{"formula": "the reaction SiH2I2* → SiH2I* + I* on Si-terminated NbSi2(10-12) precovered with 7.8 CH3O per nm²", "case": "1.53 nm² cell", "xc": "rev-vdW-DF2", "remark": "this method missed its lab check on clean surfaces' barriers; the saddle has no imaginary mode on a rigid slab; the surface itself rearranges; the layer rearranges into a higher form than its reference, and a lower one may exist; any barrier to entering the layer is left out", "TS energy vs. gas-phase reactant [eV]": 2.47}
{"formula": "O-covered Mo(110) (0.50 ML, threefold sites, 2×1)", "case": "N atom (bonded to 2 C and Si) of intact adsorbed SiH3(NMe2), coverage 0.89 per nm²", "xc": "r2SCAN+rVV10", "remark": "at best metastable, as a reacted form is lower", "bonded N–C distance [angstrom]": 1.46, "bonded N–Si distance [angstrom]": 1.69, "Δz above the uppermost heavy atom of the adsorbate-free surface [angstrom]": 2.8}
{"formula": "clean β-Mo2N-structure W2N(001), tetragonal phase", "case": "ordered monolayer of the amine C18H39N (R-NH2 → RNH2*, R = octadecyl), 5.46 molecules per nm², 1 per cell", "xc": "BEEF-vdW on rev-vdW-DF2 geometries", "remark": "not checked against measurements; the uncoated surface has a lower, rebuilt form", "energy of reaction per attached molecule starting from the unfunctionalised substrate and the gas (negative if downhill) [eV]": -1.83}
{"formula": "unpassivated β-Ga2O3(010)", "case": "reaction NH3 → NH2* + H* (dissociative adsorption), 1.37 nm² cell", "xc": "transition-state theory on ωB97M-V//r2SCAN+rVV10", "remark": "r2SCAN+rVV10 missed its lab check on barriers", "log10 of the surface reaction rate constant in s⁻¹, starting from the adsorbed state, at 100 °C": 3.8, "log10 of the surface reaction rate constant in s⁻¹, starting from the adsorbed state, at 200 °C": 5.6, "log10 of the surface reaction rate constant in s⁻¹, starting from the adsorbed state, at 300 °C": 6.8, "log10 of the surface reaction rate constant in s⁻¹, starting from the adsorbed state, at 400 °C": 7.7}
{"formula": "Al(CH3)2Cl adsorbed on Ti-precovered (17.9 nm⁻²) Al-terminated Al3Ti(110)", "case": "1.4 nm² cell", "xc": "rev-vdW-DF2", "remark": "the program warned about an electronic state; an adsorbate has partly split; an adsorbed state may be short-lived; it may split as it lands", "shortest adsorbate-to-substrate Al–Ti bond distance [angstrom]": 2.71, "shortest adsorbate-to-substrate C–Ti bond distance [angstrom]": 2.23, "shortest adsorbate-to-substrate Cl–Ti bond distance [angstrom]": 2.52, "longest Al–C bond in the adsorbed species [angstrom]": 2.23, "Al–Cl bond length in the adsorbate [angstrom]": 2.70}
{"formula": "amorphous In-Ga mixed oxide with a molar In-to-Ga ratio of 1:1", "case": "In atom (with a share of the trapped electrons; neighbours O at 2.21, 2.21, 2.24 and 2.50 Å; H at 2.03 Å; nearest metal Ga at 2.71 Å; 1.71 Å from the defect) at an O vacancy with one H 2.1 Å away (charge -1; as H on metal; the missing O was bonded to 1 In and 2 Ga; the metals nearest to the vacant site are Ga at 1.4 Å, In at 1.7 Å, Ga at 2.5 Å, Ga at 3.4 Å and Ga at 3.4 Å)", "xc": "HSE06 on r2SCAN geometries", "remark": "such values missed their lab check, which had only other elements; a learned potential made the glass; the structure isn't a minimum in HSE06; metals trap two of the electrons, and in HSE06 such forms are almost never as stable as charge +1", "C_Q (e²qQ/h) of ¹¹⁵In [MHz]": -265, "asymmetry ηQ of the quadrupole coupling tensor": 0.77}
{"formula": "diamond cubic Si", "sg": "Fd-3m", "case": "Au on Si's site next to Ga on Si's site, net spin 1 μB at charge -1 and 0 μB at charge -2", "xc": "HISS", "remark": "such values missed their lab check", "luminescence band width at 0 K for capture of a hole by the defect with charge -2 [eV]": 0.12}
{"formula": "hydroxyl-terminated monoclinic HfO2 (-111) (terminal OH: 2.3 nm⁻², bridging OH: 2.3 nm⁻², H2O: 2.3 nm⁻²)", "case": "surface O atom (bonded to H and Hf, and to Zn of the adsorbate; 0.2 Å below the adsorbate-free surface's top heavy atom) beside the adsorbed product of the step O-H* + ZnEt2 → O-ZnEt* + C2H6, coverage 0.76 per nm²", "xc": "HSE06 ΔSCF on r2SCAN+rVV10 geometries", "remark": "its lab check passed, but had no case like this; the product may have lower forms", "O 1s BE (vs. E_vac of the adsorbate-free surface, one-point calibration to experiment) [eV]": 536.30, "O 1s binding energy shift relative to the substrate peak [eV]": 1.57}
{"formula": "pseudomorphic Al0.25Ga0.75N/GaN(0001)", "case": "Al atom (bonded to 3 N at 1.87 to 1.91 Å; 1.9 Å from the defect's centre; 1.0 Å into the Al0.25Ga0.75N from the interface at the N face (000-1) of GaN) at an N vacancy (charge 0; spin moment 1 μB; 1.6 Å into the Al0.25Ga0.75N from the interface at the N face (000-1) of GaN) in a stack", "xc": "PBEsol ΔSCF on HSE06 geometries", "remark": "atoms' shifts narrowly missed their lab check; one small model of the interface; the alloy is an ordered stand-in; the frozen core made Al's shifts 12% off in test molecules", "Al 2p initial-state shift with respect to the average binding energy in the interior of the Al0.25Ga0.75N without the defect [eV]": 0.63}
{"formula": "subsurface interstitial N under the ferromagnetic Ni(111) surface", "case": "the most weakly bound atom of an adsorbed layer of 4.2 N atoms/nm² (2 per cell), with the others left on the surface, most stable site up to 2.15 Å deep", "xc": "RPBE on rescaled rev-vdW-DF2 geometries", "remark": "the same calculation in rev-vdW-DF2 missed its lab check on pure metals", "E − E(N on surface) [eV]": 0.68}
{"formula": "gas-phase dissociative ionization e⁻ + BMe2(OPh) → BMe2⁺ + OPh + 2 e⁻", "xc": "PBE0-D3(BJ)//ωB97X-D3(BJ)", "remark": "not checked against measurements", "thermodynamic threshold (T = 0 K) [eV]": 10.93}
{"formula": "wurtzite GaN", "sg": "P63mc", "case": "Mg on Ga's site next to Zn on Ga's site, charge 0, spin 1, about Cs symmetry, nucleus: N with 3 Ga at 1.92 to 1.94 Å and 1 Zn at 2.01 Å, 3.22 Å from the atom with the most spin, mean of 2 alike", "xc": "HSE06", "remark": "probably depends on the cell's size", "isotropic ¹⁴N hfcc [MHz]": 3.48, "nitrogen-14 anisotropic hyperfine parameter (A∥ − a)/2 [MHz]": 3.28, "N↑ − N↓ in the atom's Voronoi cell [electrons]": 0.149, "Ns↑ − Ns↓ in the atom's PAW sphere [electrons]": 0.005, "p contribution to the site's PAW-sphere spin magnetisation [electrons]": 0.107}
{"formula": "a-In–Ga–Zn–O with cation ratio In:Ga:Zn = 4:2:3", "case": "In atom (bonded to 5 O; 3.48 Å from the defect) at an O vacancy (charge +2; the missing O was bonded to 4 In; nearest metals In at 2.3 Å, In at 2.5 Å, In at 2.6 Å, Zn at 3.2 Å and In at 3.4 Å)", "xc": "r2SCAN", "remark": "such values missed their lab check, which had only other elements; a learned potential made the glass", "C_Q (e²qQ/h) of ¹¹⁵In [MHz]": 93, "asymmetry ηQ of the quadrupole coupling tensor": 0.76}
{"formula": "zinc-blende SiC", "case": "complex formed by a carbon-on-silicon antisite and nitrogen incorporated on the carbon sublattice, 3C polytype, charge 0, spin 1/2, about C3v symmetry, nucleus: C with 4 Si at 1.88 to 1.89 Å, 5.12 Å from the atom with the most spin", "xc": "r2SCAN on HSE06 geometries", "N↑ − N↓ in the atom's Voronoi cell [electrons]": 0.003}
{"formula": "the aqueous cleavage of the Hf-N bond of HfF3-NHHf(OH)3 (a cluster model of the oxidised surface of a nitride of Hf) by OH⁻", "case": "3 further explicit waters, etchant at 1 mol/L, hydrolysis", "xc": "ωB97M-V/SMD//B3LYP-D4", "remark": "this method missed its lab check; the metal has fewer neighbors than in many solids, so may react far more easily than its film; the metal may hold too few waters; ωB97M-V's barriers on metals are below measured ones; forms with a further bridge, which can be much lower, were left out", "Gibbs free energy barrier at 25 °C (largest rise from the reactants or any preceding minimum) [kJ/mol]": 85.2, "log10 of the per-bond transition state theory rate in s⁻¹ at 25 °C in 1 M etchant": -2.1}
{"formula": "a-In–Ga–Zn–O with cation ratio In:Ga:Zn = 2:3:1", "case": "Ga atom (bonded to 5 O; 2.64 Å from the defect) at interstitial H (charge -1; as a hydroxyl; nearest metals In at 2.3 Å, Ga at 2.5 Å, Ga at 2.6 Å, Ga at 2.7 Å and Zn at 3.0 Å)", "xc": "HSE06 on r2SCAN geometries", "remark": "such values missed their lab check; a learned potential made the glass; metals trap two of the electrons, and in HSE06 such forms are almost never as stable as charge +1; includes a lasting rearrangement of the glass", "nuclear quadrupole coupling constant C_Q of ⁷¹Ga [MHz]": -16.8}